Computed values

TASK gives C₅H₄N₂O₃Se₂ [P-1, no. 2] (remark: doubtful) a directionally averaged hole effective mass (harmonic mean) of 3.040 m_0.

DFT-PBEsol gives ScBiO₃ [Cc, no. 9] (remark: doubtful) a directionally averaged hole effective mass (harmonic mean) of 1.715 m_0.

EV93 gives BaSrSc₂F₁₀ [C2, no. 5] (remark: doubtful) a directionally averaged hole effective mass (harmonic mean) of 8.612 m_0.

rev-vdW-DF2 predicts that HgO [P3221] (+1.5% biaxial strain in the (10-10) plane, other dimensions held) (remark: doubtful) has a directionally averaged hole effective mass (harmonic mean) of 1.767 m_0.

MS-PBEl predicts that magnesium tetraboride [Pnma, no. 62] (+1.2% biaxial strain in the (001) plane) has a directionally averaged hole effective mass (harmonic mean) of 0.228 m_0, a strain-induced change in total energy of 2.334 meV per atom and an avg. in-plane stress (+ = tension) of 3.597 GPa.

Experimentally, SiC (6H, P63mc) at ambient pressure has a hole mass of 1 m_e (single overall value). DFT-PBEsol predicts that 21R-SiC [R3m] (at 4 GPa) has a directionally averaged hole effective mass (harmonic mean) of 0.632 m_0.

DFT (r2SCAN) gives SrBiPO₆ [P312, no. 149] (remark: doubtful) a directionally averaged hole effective mass (harmonic mean) of 4.457 m_0.

rev-vdW-DF2 predicts that selenious anhydride [P2₁2₁2₁, no. 19] (at 2 GPa) (remark: doubtful) has a directionally averaged hole effective mass (harmonic mean) of 3.008 m_0.

rVV10 predicts that C₁₁H₁₂FAtN₄O₃ [P1, no. 1] (remark: doubtful: the cell isn't fully relaxed) has a directionally averaged hole effective mass (harmonic mean) of 2.295 m_0.

DFT (LDA) gives Ge₂H₁₂Al₂N₂ [P2₁/c, no. 14] a directionally averaged hole effective mass (harmonic mean) of 1.384 m_0.

rev-vdW-DF2 predicts that ordered Hf₀.₇₅Zr₀.₂₅S₂ [R-3m, no. 166] (+3.6% uniaxial strain along [1-100]) has a directionally averaged hole effective mass (harmonic mean) of 0.843 m_0, a strain-induced change in total energy of 11.21 meV per atom and a uniaxial stress (tension positive) of 4.457 GPa.

optPBE-vdW predicts that Ge₂Bi₂S₅ [P-3m1, no. 164] has a directionally averaged hole effective mass (harmonic mean) of 0.434 m_0 and a median of the energy distribution of optical transitions of 2.728 eV.

DFT (r2SCAN) predicts that K₂Sn₄SeS₇ [P1, no. 1] (remark: doubtful) has a directionally averaged hole effective mass (harmonic mean) of 2.607 m_0.

HSE06+D3 gives neon [Im-3m, no. 229] (at 2 GPa) (remark: doubtful) a directionally averaged hole effective mass (harmonic mean) of 4.330 m_0.

LAK gives La₂GeBr₂ [P-3m1, no. 164] (+1.12% shear strain between [1-100] and [11-20]) a directionally averaged hole effective mass (harmonic mean) of 0.974 m_0.

DFT-PBEsol predicts that ordered Mg₀.₅Cd₀.₅S [P3m1, no. 156] (+2% biaxial strain in the (10-10) plane) has a directionally averaged hole effective mass (harmonic mean) of 0.494 m_0, a strain-induced change in total energy of 4.497 meV per atom and an avg. in-plane stress (+ = tension) of 1.567 GPa.

rVV10 gives C₁₆H₁₁BrO [P1, no. 1] a directionally averaged hole effective mass (harmonic mean) of 2.472 m_0, a Hill-averaged shear modulus G_H of 4.13 GPa, a VRH Young's modulus of 11.22 GPa and a Poisson's ratio (Hill) of 0.359.

EV93 gives potassium metatantalate [Cmmm, no. 65] (remark: doubtful) a directionally averaged hole effective mass (harmonic mean) of 2.283 m_0.

In the lab, unstrained Bi2Se3 (R-3m) shows a hole mass of 0.12 m_e. r2SCAN+rVV10 predicts that dibismuth triselenide [P31c, no. 159] (+1% biaxial strain in the (10-10) plane) (remark: doubtful) has a directionally averaged hole effective mass (harmonic mean) of 0.568 m_0.

DFT-PBEsol gives SnZrO₃ [P4mm, no. 99] a directionally averaged hole effective mass (harmonic mean) of 0.496 m_0.

DFT (r2SCAN) predicts that potassium hexabromostannate(IV) [Fm-3m, no. 225] (on the lattice of K2SnCl6) (remark: doubtful) has a directionally averaged hole effective mass (harmonic mean) of 0.831 m_0.

EV93 gives MgCd₂Te₃ [Cc, no. 9] (+0.5% uniaxial strain along [010]) a directionally averaged hole effective mass (harmonic mean) of 0.332 m_0.

DFT-PBEsol predicts that GaAl₅B₂N₈ [P3m1, no. 156] has a directionally averaged hole effective mass (harmonic mean) of 0.837 m_0.

rev-vdW-DF2 predicts that GeIBr₂ [C2/m, no. 12] (at 3 GPa) has a directionally averaged hole effective mass (harmonic mean) of 1.085 m_0.